{"formula": "missing O atom at the (010) 180° domain wall of ferroelectric orthorhombic Hf0.5Zr0.5O2 (space group Pca2₁)", "case": "tetragonal mode preserved across the wall, polar layers in registry, layered cation order along c, q = +1, defect at (0.25, 0.75, 0.25) in the nonpolar parent cell, 3-fold coordinated O site, one defect per 53 Å² of wall, wall motion with O remaining in its cation tetrahedron", "xc": "PBEsol on r2SCAN+rVV10 geometries", "remark": "not checked against measurements", "barrier for the same area of wall without the defect [eV]": 0.127}
{"formula": "oxygen vacancy point defect sitting on the 180° wall between ferroelectric domains, wall plane (100), in the tetragonal phase of PbTiO3", "case": "coherently strained on SrTiO3, defect in the +2 charge state at (0.5, 0, 0.5) of the non-polar reference cell, areal defect density on the wall 1/65 Å⁻², flat-wall migration", "xc": "r2SCAN on r2SCAN+rVV10 geometries", "remark": "not checked against measurements", "barrier for the same area of wall without the defect [eV]": 0.331}
{"formula": "substitutional C on the N site at the 180° domain wall lying in the (21-30) plane of wurtzite AlN", "case": "IDB* with kinks 2.5 u.c. apart, migration step = shift of the existing kinks, q = -1, A_wall = 82 Å² per defect", "xc": "LDA on r2SCAN+rVV10 geometries", "remark": "not checked against measurements", "barrier for the same area of wall without the defect [eV]": 0.976}
{"formula": "La_Zr–V_O pair at the 180° domain wall lying in the (100) plane of the polar o-phase (Pca2₁) of ZrO2", "case": "with the tetragonal pattern reversed and the polar layers in register, charge +1, defect at (0, 0, 0) and (0.25, -0.25, 0.25) of the non-polar parent's cell, 3-fold O site, one defect per 51 Å² of wall, wall moving with oxygen crossing the cation plane", "xc": "LDA on r2SCAN+rVV10 geometries", "remark": "not checked against measurements", "barrier for the same area of wall without the defect [eV]": 0.103}
{"formula": "Y_Hf–V_O pair at the 180° domain wall lying in the (100) plane of the polar o-phase (Pca2₁) of HfO2", "case": "tetragonal order retained and polar layers in registry across the DW, defect charge +1, sites (0.5, 0, 0.5) and (0.25, -0.25, 0.25) of the nonpolar reference cell, O site coordination 3, 1 pair/51 Å² of DW, DW propagation by intra-tetrahedral O displacement", "xc": "HSE06 on r2SCAN+rVV10 geometries", "remark": "not checked against measurements; depends on the cell's width", "barrier for the same area of wall without the defect [eV]": 0.337}
{"formula": "head-to-tail 90° (011) domain wall in Pca2_1 HfO2 containing the La_Hf–V_O defect complex", "case": "a twin that exchanges b and c, by the operation (a,c,b), charge +1, defect at (0, 0, 0) and (0.25, -0.25, -0.25) of the non-polar parent's cell, 3-fold O site, one defect per 74 Å² of wall, wall moving with oxygen staying in its cation tetrahedron", "xc": "r2SCAN on r2SCAN+rVV10 geometries", "remark": "not checked against measurements", "barrier for the same area of wall without the defect [eV]": 0.064}
{"formula": "proton sitting on O at the 180° domain wall parallel to (010) in the polar orthorhombic Pca2₁ phase of ZrO2", "case": "3-coordinate O site, defect at (0.25, 0.75, 0.25) of the nonpolar prototype cell, charge state +1, one per 54 Å² of a Pbca-type wall that reverses the tetragonal pattern, keeps polar-layer registry and moves with O crossing the cation plane", "xc": "r2SCAN on r2SCAN+rVV10 geometries", "remark": "not checked against measurements", "barrier for the same area of wall without the defect [eV]": 0.688}
{"formula": "Sc-doped 180° (010) domain wall (Sc on the Hf site) in the polar orthorhombic Pca2_1 phase of HfO2", "case": "tetragonal mode preserved across the wall, polar layers in registry, charge state -1, defect at (0, 0, 0) in the nonpolar parent cell, one defect per 53 Å² of wall, wall motion with O remaining inside its cation tetrahedron", "xc": "r2SCAN on r2SCAN+rVV10 geometries", "remark": "not checked against measurements", "barrier for the same area of wall without the defect [eV]": 0.282}
{"formula": "Al-doped 180° (110) domain wall (Al on the Hf site) in the polar orthorhombic Pca2_1 phase of HfO2", "case": "with the tetragonal pattern reversed and the polar layers in register, charge -1, defect at (0, 0, 0) of the non-polar parent's cell, one defect per 73 Å² of wall, wall moving with oxygen crossing the cation plane", "xc": "r2SCAN on r2SCAN+rVV10 geometries", "remark": "not checked against measurements; depends on the cell's width", "barrier for the same area of wall without the defect [eV]": 0.283}
{"formula": "N-doped 180° (100) domain wall (N on the O site) in the polar orthorhombic Pca2_1 phase of Hf0.5Zr0.5O2", "case": "tetragonal mode preserved across the wall, polar layers in registry, layered cation order along c, q = -1, defect at (0.25, 0.25, 0.25) in the nonpolar parent cell, 4-fold coordinated O site, one defect per 51 Å² of wall, wall motion with O remaining in its cation tetrahedron", "xc": "r2SCAN on r2SCAN+rVV10 geometries", "remark": "not checked against measurements; depends on the cell's width", "barrier for the same area of wall without the defect [eV]": 0.292}
{"formula": "Al in place of Hf paired with a vacancy of O at the 180° domain wall on (100) in polar orthorhombic (Pca21) Hf0.5Zr0.5O2", "case": "with the tetragonal pattern kept and the polar layers in register, cations ordered in planes that alternate along c, charge +1, defect at (0, 0, 0) and (0.25, -0.25, 0.25) of the non-polar parent's cell, 3-fold O site, one defect per 51 Å² of wall, wall moving with oxygen staying in its cation tetrahedron", "xc": "r2SCAN on r2SCAN+rVV10 geometries", "remark": "not checked against measurements; depends on the cell's width", "barrier for the same area of wall without the defect [eV]": 0.292}
{"formula": "interstitial O at the 180° domain wall on (010) in polar orthorhombic (Pca21) HfO2", "case": "tetragonal mode in antiphase across the wall, in-register polar layers (Pbca-like), -2 charge state, defect position (0, 0, 0.5) in nonpolar parent cell units, one defect every 53 Å² of wall, wall motion via oxygen crossing the cation layer", "xc": "LDA on r2SCAN+rVV10 geometries", "remark": "not checked against measurements", "barrier for the same area of wall without the defect [eV]": 0.840}